First-principles data

ZnCl$_2$/Co(0001) adsorption system by rev-vdW-DF2 (remark: some starts fell apart, so it may be short-lived) -> smallest bond length between Zn of the adsorbate and Co of the surface 2.47 angstrom, smallest bond length between Cl of the adsorbate and Co of the surface 2.48 angstrom, zinc–chlorine bond length in the adsorbate 2.26 angstrom